Simulation summary

[DFT-r2SCAN] Sc2AgZn16 (R3m): reflectance dip wavelength = 600 nm, reflectance at the local minimum of the reflection spectrum = 54 %
[DFT-r2SCAN] CaYIn4 (Pmmm): reflectance dip wavelength = 400 nm, reflectance at the local minimum of the reflection spectrum = 56 %
[DFT-r2SCAN] Hf3Mo3As2P (P-62m): reflectance dip wavelength = 430 nm, reflectance at the local minimum of the reflection spectrum = 50 %
[DFT-r2SCAN] CaZn5 (P6/mmm): reflectance dip wavelength = 470 nm, reflectance at the local minimum of the reflection spectrum = 61 %
[r²SCAN+rVV10] PrAgSb2 (P4/nmm): reflectance dip wavelength = 490 nm, reflectance at the local minimum of the reflection spectrum = 44 %
[DFT-r2SCAN] LaNi2Cu4 (I4/mmm): reflectance dip wavelength = 480 nm, reflectance at the local minimum of the reflection spectrum = 48 %
[DFT-r2SCAN] CaPdBN (P4/nmm): reflectance dip wavelength = 510 nm, reflectance at the local minimum of the reflection spectrum = 30 %
[DFT-r2SCAN] Pd6GeAs2 (P-62m): reflectance dip wavelength = 720 nm, reflectance at the local minimum of the reflection spectrum = 54 %
[r²SCAN+rVV10] InZrSe2 (P-3m1): reflectance dip wavelength = 670 nm, reflectance at the local minimum of the reflection spectrum = 30 %
[DFT-r2SCAN] ZrFe4In (F-43m): reflectance dip wavelength = 740 nm, reflectance at the local minimum of the reflection spectrum = 52 %
[r²SCAN+rVV10] La6As3TeSe2 (C2/m): reflectance dip wavelength = 420 nm, reflectance at the local minimum of the reflection spectrum = 25 %
[DFT-r2SCAN] Ag5SF4 (I4/m): reflectance dip wavelength = 730 nm, reflectance at the local minimum of the reflection spectrum = 9 %
[DFT-r2SCAN] Sc2CoNi (P4/mmm): reflectance dip wavelength = 600 nm, reflectance at the local minimum of the reflection spectrum = 39 %
[DFT-r2SCAN] GaHfS (P4/nmm): reflectance dip wavelength = 450 nm, reflectance at the local minimum of the reflection spectrum = 34 %
[DFT-r2SCAN] Ti2Au6Al (P4_2/mnm): reflectance dip wavelength = 520 nm, reflectance at the local minimum of the reflection spectrum = 43 %
[DFT-r2SCAN] MgTiCu4Al2 (P4/mmm): reflectance dip wavelength = 510 nm, reflectance at the local minimum of the reflection spectrum = 48 %
[DFT-r2SCAN] MnNiRuZn (P4mm): reflectance dip wavelength = 390 nm, reflectance at the local minimum of the reflection spectrum = 51 %
[DFT-r2SCAN] Zr4Pd2N (Fd-3m): reflectance dip wavelength = 510 nm, reflectance at the local minimum of the reflection spectrum = 38 %
[DFT-r2SCAN] Mg6Sn5Bi (Immm): reflectance dip wavelength = 570 nm, reflectance at the local minimum of the reflection spectrum = 66 %
[DFT-r2SCAN] YV2Co2 (I4/mmm): reflectance dip wavelength = 390 nm, reflectance at the local minimum of the reflection spectrum = 53 %
[DFT-r2SCAN] AgAl (P4/nmm): reflectance dip wavelength = 520 nm, reflectance at the local minimum of the reflection spectrum = 67 %
[DFT-r2SCAN] Y2GeP (Cmcm): reflectance dip wavelength = 580 nm, reflectance at the local minimum of the reflection spectrum = 33 %
[r²SCAN+rVV10] Ag3TeSe2 (C2/m): reflectance dip wavelength = 550 nm, reflectance at the local minimum of the reflection spectrum = 29 %
[DFT-r2SCAN] Y5Ge3O (P6_3/mcm): reflectance dip wavelength = 660 nm, reflectance at the local minimum of the reflection spectrum = 38 %